First-principles data

Q: What does r2SCAN give for the neutral lithium interstitial in Ge11Si [P31m, trigonal] (simulation box of 72 atoms)?
A: The largest displacement of a host atom is 0.064 Å.

Task: estimate the PBEsol result for a neutral N interstitial in Ga8N3P3Sb2 [Pm] (32-atom cell).
Answer: largest displacement of a host atom 1.849 Å

Task: estimate the r2SCAN result for neutral zirconium on the yttrium site in Y2ZrZn3 [P-3m1, trigonal] (simulation box of 36 atoms).
Answer: largest displacement of a host atom 0.191 Å

Task: estimate the r2SCAN result for neutral interstitial copper in BaCu2O3 [Cmmm, orthorhombic] (simulation box of 36 atoms).
Answer: largest displacement of a host atom 0.489 Å

Task: estimate the r2SCAN result for neutral interstitial iridium in Ti6Ir5 [Cmmm, orthorhombic] (simulation box of 33 atoms).
Answer: largest displacement of a host atom 0.244 Å

Q: What does r2SCAN give for neutral interstitial tellurium in AgMnInTe3 [P1, triclinic] (simulation box of 36 atoms)?
A: The largest displacement of a host atom is 1.098 Å.

Q: What does r2SCAN give for a neutral O interstitial in PtPd5Ag4 [P4/mmm] (40-atom cell)?
A: The largest displacement of a host atom is 0.218 Å.

Q: What does r2SCAN give for a neutral missing molybdenum atom (next to 2 Ti) in TiMo5Ge2 [P-4m2, tetragonal] (simulation box of 32 atoms)?
A: The largest displacement of a host atom is 0.118 Å.

Task: estimate the r2SCAN result for the neutral hydrogen interstitial in Li2TiN2 [P-3m1, trigonal] (simulation box of 45 atoms).
Answer: largest displacement of a host atom 0.094 Å

Q: What does r2SCAN give for a neutral missing silicon atom (site 6 of 6) in Sn2Si6C5Ge3 [Pm, monoclinic] (simulation box of 32 atoms)?
A: The largest displacement of a host atom is 2.152 Å.

Task: estimate the r2SCAN+D3(BJ) result for the neutral argon interstitial in La2SnI2 [P-3m1, trigonal] (simulation box of 35 atoms).
Answer: largest displacement of a host atom 0.194 Å

Task: estimate the r2SCAN result for a neutral Ga vacancy (site 3 of 3) in Ga3AlN3P [Pm] (32-atom cell).
Answer: largest displacement of a host atom 0.550 Å

Q: What does r2SCAN give for a neutral B interstitial in SrPtAl2 [R-3m] (32-atom cell)?
A: The largest displacement of a host atom is 0.841 Å.

Task: estimate the r2SCAN result for neutral interstitial manganese in MgMnSn4 [Fmmm, orthorhombic] (simulation box of 24 atoms).
Answer: largest displacement of a host atom 0.156 Å

Q: What does r2SCAN give for the neutral oxygen interstitial in InGa2P3 [P2, monoclinic] (simulation box of 24 atoms)?
A: The largest displacement of a host atom is 0.480 Å.

Task: estimate the r2SCAN result for the neutral nitrogen interstitial in PdNiGe [P4/nmm, tetragonal] (simulation box of 24 atoms).
Answer: largest displacement of a host atom 0.916 Å

Q: What does r2SCAN give for neutral interstitial strontium in SrRhAs [P6_3/mmc, hexagonal] (simulation box of 24 atoms)?
A: The largest displacement of a host atom is 1.096 Å.

Task: estimate the r2SCAN result for neutral interstitial arsenic in In2NAs [P1, triclinic] (simulation box of 24 atoms).
Answer: largest displacement of a host atom 0.942 Å

Task: estimate the r2SCAN result for a neutral H interstitial in YbCuPbSe3 [Cmcm] (36-atom cell).
Answer: largest displacement of a host atom 0.703 Å

Q: What does r2SCAN give for a neutral N interstitial in Hf4GeC2Bi [P-6m2] (32-atom cell)?
A: The largest displacement of a host atom is 0.098 Å.

Q: What does r2SCAN give for a neutral Si interstitial in Sn6Ge7Si3 [Pm] (32-atom cell)?
A: The largest displacement of a host atom is 2.421 Å.

Q: What does r2SCAN give for neutral interstitial gold in Sr2AuAl7 [P4mm, tetragonal] (simulation box of 40 atoms)?
A: The largest displacement of a host atom is 1.098 Å.

Task: estimate the HSE06 result for the neutral hydrogen interstitial in MgMnBi2S4Cl2 [C2/m, monoclinic] (simulation box of 30 atoms) (remark: not the ground state).
Answer: largest displacement of a host atom 0.348 Å

Task: estimate the PBEsol result for the neutral nitrogen interstitial in TaFe4In [F-43m, cubic] (simulation box of 24 atoms).
Answer: largest displacement of a host atom 0.349 Å